- CoSi2 (Fm-3m), randomly placed interstitial H atoms, 12.1 per 100 lattice sites, atoms at rest, averaged over directions: PBEsol + Kubo-Greenwood (remark: not checked against measurements; not fully relaxed) residual resistivity 15.5 μΩ cm, residual resistivity per defect concentration 1.3 μΩ cm per % of sites
- cubic Al2Ca (Fd-3m, cubic), random substitution of aluminum by calcium, concentration 9% on the aluminum sublattice, 5.9 per 100 sites overall, frozen ions, orientationally averaged: PBEsol + Kubo-Greenwood (remark: not checked against measurements) residual resistivity 70.1 μΩ cm, residual resistivity per defect concentration 12 μΩ cm per % of sites
- orthorhombic zirconium disilicide (Cmcm, orthorhombic), randomly distributed Zr vacancies, concentration 35% on the zirconium sublattice, 11.8 per 100 sites overall, frozen ions, orientationally averaged: r2SCAN + Kubo-Greenwood on PBEsol geometries (remark: not checked against measurements; many defects may have changed form on relaxing; a cell changed shape, which a film might not allow) residual resistivity 158 μΩ cm, residual resistivity per defect concentration 13 μΩ cm per % of sites
- TiSi (Pnma), antisite disorder, long-range order parameter 0.75, where 1 is ordered and 0 random, atoms at rest, averaged over directions: LDA + Kubo-Greenwood on PBEsol geometries (remark: not checked against measurements; may be somewhat high, as the method gives the perfect crystal a resistivity too; the host has few or slow carriers, so it may be off severalfold; run without spin, though such a defect may be magnetic; the lattice partly rebuilt itself on relaxing; a cell changed shape, which a film might not allow) residual resistivity 185 μΩ cm
- TiSi2 (Fddd), randomly placed Si atoms on Ti sites, 2.9 per 100 lattice sites, or 9% of the Ti sites, atoms at rest, averaged over directions: PBEsol + Kubo-Greenwood (remark: not checked against measurements) residual resistivity 57.2 μΩ cm, residual resistivity per defect concentration 20 μΩ cm per % of sites
- orthorhombic platinum silicide (Pnma, orthorhombic), antisite mixing between the sublattices, chemical long-range order 0.76 on a scale from 0 for random to 1 for ordered, stationary atoms, mean over directions: r2SCAN + Kubo-Greenwood on PBEsol geometries (remark: not checked against measurements; the perfect host distorts too; part may come from the host's own distortion; the lattice partly rebuilt itself on relaxing; a cell changed shape, which a film might not allow) residual resistivity 213 μΩ cm
- trigonal ditantalum nitride (P-3m1, trigonal), random substitution of tantalum by silicon, concentration 18% on the tantalum sublattice, 12.1 per 100 sites overall, frozen ions, orientationally averaged: r2SCAN + Kubo-Greenwood on PBEsol geometries (remark: not checked against measurements; the lattice partly rebuilt itself on relaxing; a cell changed shape, which a film might not allow) residual resistivity 125 μΩ cm, residual resistivity per defect concentration 10 μΩ cm per % of sites
- Ti (P63/mmc), randomly placed Al atoms on Ti sites, 6.2 per 100 lattice sites, atoms at rest, averaged over directions: PBEsol + Kubo-Greenwood (remark: not checked against measurements) residual resistivity 91.4 μΩ cm, residual resistivity per defect concentration 15 μΩ cm per % of sites